mTASK run on SrMg5Bi4 in P-3m1 finished: conduction-band effective mass = 0.29 m_0